Simulation summary

* rutile SnO2 (space group P42/mnm, tetragonal), In_Sn-In_Sn associate, charge 0, spin 1, about Cs symmetry, nucleus: Sn with 6 O at 2.01 to 2.18 Å, 3.96 Å from the atom with the most spin: DD-PBE0 on HSE06 geometries site spin magnetisation (Voronoi-cell integration) -0.006 electrons
* monoclinic ZrO2, F_O-Nb_Zr associate, charge +1, spin 1/2, on the O site with 3 Zr at a mean 2.09 Å, about C1 symmetry, nucleus: F with 2 Zr at 2.15 to 2.28 Å and 1 Nb at 2.23 Å, part of the defect, 2.23 Å from the atom with the most spin: r2SCAN on HSE06 geometries site spin magnetisation (Voronoi-cell integration) 0.034 electrons
* GaP, Hf_Ga defect, charge -1, spin 1, about C3v symmetry, nucleus: P with 4 Ga at 2.35 to 2.36 Å, 5.98 Å from the atom with the most spin, mean of 6 alike: PBEsol on HSE06 geometries site spin magnetisation (Voronoi-cell integration) 0.011 electrons
* HfZrO4 (space group Pc, monoclinic), Mg_Hf-W_Hf associate, polar orthorhombic phase, Hf and Zr in alternate (001) planes, charge +1, spin 1/2, about C1 symmetry, nucleus: W with 7 O at 1.77 to 2.27 Å, part of the defect, 3.77 Å from the atom with the most spin: r2SCAN on HSE06 geometries site spin magnetisation (Voronoi-cell integration) 0.000 electrons
* Si, Pt_Si-Se_Si associate, charge +1, spin 1/2, about C1 symmetry, nucleus: Si with 4 Si at 2.35 to 2.36 Å, 5.93 Å from the atom with the most spin: DFT-HSE06 (remark: sensitive to the k-mesh) site spin magnetisation (Voronoi-cell integration) 0.035 electrons, local s-channel spin population (PAW-sphere projection) 0.003 electrons, site-projected net spin of p character (PAW sphere) 0.014 electrons, atomic d spin population ρ_d (PAW sphere) 0.001 electrons
* zinc blende SiC, Mg_Si defect, 3C polytype, charge +1, spin 3/2, about Td symmetry, nucleus: Si with 4 C at 1.88 Å, 4.61 Å from the atom with the most spin, mean of 12 alike: PBEsol on HSE06 geometries site spin magnetisation (Voronoi-cell integration) 0.006 electrons
* orthorhombic HfO2 (space group Pca21, orthorhombic), Ti_Hf-Zr_Hf associate, charge +1, spin 1/2, about C1 symmetry, nucleus: Hf with 7 O at 2.03 to 2.26 Å, 2.26 Å from the atom with the most spin: DFT-HSE06 (remark: a lower, rearranged state exists; the electron may be partly the host's own) site spin magnetisation (Voronoi-cell integration) -0.005 electrons, atomic d spin population ρ_d (PAW sphere) -0.005 electrons
* zinc-blende GaAs (space group F-43m), Na on Ga's site, charge -1, spin 1/2, about C3v symmetry, nucleus: Ga with 4 As at 2.44 to 2.46 Å, 2.44 Å from the atom with the most spin, mean of 3 alike: r2SCAN on HSE06 geometries site spin magnetisation (Voronoi-cell integration) -0.001 electrons
* beta-Si3N4, P_Si-Ti_Si associate, charge 0, spin 1/2, about C1 symmetry, nucleus: P with 4 N at 1.58 to 1.67 Å, part of the defect, 3.01 Å from the atom with the most spin: PBEsol on HSE06 geometries site spin magnetisation (Voronoi-cell integration) 0.017 electrons
* zircon-type HfSiO4, B_Si-Y_Hf associate, charge -1, spin 1/2, about Cs symmetry, nucleus: Hf with 8 O at 2.06 to 2.45 Å, 2.2 Å from the atom with the most spin: r2SCAN on HSE06 geometries site spin magnetisation (Voronoi-cell integration) -0.004 electrons
* diamond-cubic Ge (space group Fd-3m), In on Ge's site next to S on Ge's site, at the measured lattice, charge 0, spin 1/2, about C3v symmetry, nucleus: Ge with 4 Ge at 2.45 to 2.46 Å, 9.8 Å from the atom with the most spin, mean of 3 alike: DD-PBE0 on HSE06 geometries (remark: the cell is far too small for this state; sensitive to the k-mesh) site spin magnetisation (Voronoi-cell integration) 0.004 electrons
* MgO (space group Fm-3m), Sc on Mg's site next to Ti on Mg's site, charge 0, spin 3/2, about C2v symmetry, nucleus: Sc with 6 O at 2.12 to 2.22 Å, part of the defect, 2.71 Å from the atom with the most spin: DFT-HSE06 site spin magnetisation (Voronoi-cell integration) 0.465 electrons, local s-channel spin population (PAW-sphere projection) 0.009 electrons, site-projected net spin of p character (PAW sphere) 0.015 electrons, atomic d spin population ρ_d (PAW sphere) 0.439 electrons